DFT results

Within B3LYP-D4/C-PCM, the intermediate in the aqueous cleavage of the Ti-N bond of TiF3-NHTi(OH)3 (a cluster model of the oxidised surface of a nitride of Ti) by HF2⁻ (3 further explicit waters, etchant at 1 mol/L, a path on which the metal first binds the new group; at this point: with the bond whole and a new group other than water on the metal) is found to have a Ti-N distance (bond to the leaving group) of 2.143 Å, a Ti-O distance (new bond) of 2.055 Å and an angle between the new bond and the bond to the leaving group of 89 degrees.
The zirconium-scandium pair (Zr_Hf–Sc_Hf) in ferroelectric orthorhombic HfO2 (charge 0, spin 1/2, about C1 symmetry, nucleus: Sc with 7 O at 2.11 to 2.30 Å, part of the defect, 2.16 Å from the atom with the most spin) was studied in DD-PBE0 on HSE06 geometries (remark: not checked against measurements; the electron may be partly the host's own), where its quadrupole coupling eQVzz/h of ⁴⁵Sc equals 9.31 MHz.
Within HISS, an antimony-for-nitrogen substitution (Sb_N) in AlN (total magnetic moment 0 μB for q = +4 and 1 μB for q = +3, metastable configuration at q = +3) (remark: one charge is never the lowest (negative U); the spin is unsure; a lower electronic state was found; an unsure charge correction; such values missed their lab check) is found to have a relaxation energy (charge +4, from the geometry of charge +3) of 1.04 eV, a Huang Rhys factor (charge +4, from the geometry of charge +3) of 39, an effective phonon energy (charge +4, along the +4/+3 configuration coordinate) of 23 meV, a relaxation energy (charge +3, from the geometry of charge +4) of 1.71 eV, a Huang Rhys factor (charge +3, from the geometry of charge +4) of 76 and an effective phonon energy (charge +3, along the +4/+3 configuration coordinate) of 20 meV.
B on Si's site next to Mg on Si's site in β-Si3N4 [P63/m] (charge 0, spin 1/2, about C1 symmetry, nucleus: N with 1 N at 1.44 Å and 3 Si at 1.88 to 2.03 Å, 1.44 Å from the atom with the most spin) was studied in DD-PBE0 on HSE06 geometries, where its isotropic ¹⁴N hyperfine coupling a equals -2.84 MHz, its axial ¹⁴N hyperfine coupling b (A∥ = a + 2b) equals 3.35 MHz, its quadrupole coupling eQVzz/h of ¹⁴N equals 3.94 MHz and its net spin on the atom (in its Voronoi cell) equals 0.051 electrons.
Within DD-PBE0 on HSE06 geometries, the vacancy-lithium pair (V_Mg–Li_Mg) in MgO (charge 0, spin 1/2, about C2v symmetry, nucleus: O with 1 O at 1.33 Å, 1 Li at 2.07 Å and 2 Mg at 2.32 Å, with the most spin, mean of 2 alike) (remark: the sign means little, as η is near 1) is found to have a quadrupole coupling eQVzz/h of ¹⁷O of 15.6 MHz.
The etch step (*Si)(*SiH)2Si• + PF5(g) → (*Si)(*SiH)2SiF + PF4(g) (the dangling bond taking F from PF5) on Si(110) surface with each topmost Si atom bonded to one H atom (lateral cell size: 1.25 nm²) was studied in HSE06-D3(BJ)//r2SCAN+rVV10 (remark: not checked against measurements), where its adsorption energy before reaction (negative if bound) equals -0.14 eV, its reaction energy (from the separated reactants to the separated products) equals -0.16 eV, its reaction energy (from the separated reactants to the adsorbed products, before desorption) equals -0.42 eV and its desorption energy of the gaseous product equals 0.26 eV.
Within RPBE, the fcc Ir Σ7(321)[-111] symmetric tilt GB with Ru solute (solute coverage of 1.21 nm⁻²) (remark: the same calculation in r2SCAN missed its lab check; the solute's site lies off the boundary plane) is found to have a segregation energy from its most stable site in bulk Ir (negative if bound) (most stable site) of -0.03 eV.
Within r2SCAN on r2SCAN+rVV10 geometries, an O atom (bonded to C; O-C 1.17 Å; one of 2 alike) of intact adsorbed Mo(CO)6 on bare Pd(111) (coverage 0.95 per nm²) (remark: at best metastable, as a reacted form is lower) is found to have a Bader charge of O (ground state) of -1.14 e, a Bader charge of O (with the core hole, counting its charge) of -0.74 e, an adsorbate's gain of Bader electrons with the core hole (which overstates the charge transfer) of 0.84 and a range of the initial-state O 1s shifts over the like atoms (highest less lowest) of 0.18 eV.
Within optB86b-vdW on r2SCAN geometries, iron diffusion via vacancies in NbSi2 [#180] (Nb-site substitutional–vacancy pair, vacancy also on the Nb site) (remark: not checked against measurements) is found to have a solute-vacancy binding energy (positive if they attract) of 0.30 eV.
Within DFT-LDA, polar Pca2₁ ZrO2 with cation-site fractions of 6.25% Sc and 6.25% V (no applied stress, one quasirandom Zr28Sc2V2O64 supercell, single-domain homogeneous reversal by way of the T phase (P4_2/nmc)) (remark: not checked against measurements) is found to have a switching barrier of 14.2 meV per formula unit, an energy of the reversed state relative to the start, with the dopants left in place of -0.1 meV per formula unit and a spontaneous polarization (half the charge switched along c) of 48.9 μC/cm².
An O atom (bonded to 3 Ga; 2.99 Å from the defect) at an O vacancy with one H 2.2 Å away (charge -1; as H on metal; the missing O was bonded to 1 In, 1 Ga and 2 Zn; the metals nearest to the vacant site are Ga at 1.7 Å, Zn at 1.8 Å, Zn at 2.3 Å, In at 2.4 Å and Zn at 2.9 Å) in a-InGaZnO4 obtained at a quenching rate of 3 K ps⁻¹ was studied in HSE06 on r2SCAN geometries (remark: such values missed their lab check; a learned potential made the glass; metals trap two of the electrons, and in HSE06 such forms are almost never as stable as charge +1), where its quadrupole coupling C_Q of ¹⁷O equals 4.89 MHz.
An iron-for-boron substitution (Fe_B) in c-BN (charge state -2, 3 unpaired electrons, free-carrier scattering neglected, defect concentration 1 × 10²⁰ cm⁻³) was studied in HSE06 (partly with r2SCAN force constants) + T-matrix and Boltzmann transport (remark: the same calculation in r2SCAN missed its lab check on dopants that give free carriers; the defect's scattering is probably a little low; leaves out scattering by the defect's spin or reorientation; from a small supercell, whose images affect the defect strongly), where its lattice thermal conductivity at 300 K (with only the defect's force-constant change) equals 445 W/(m K).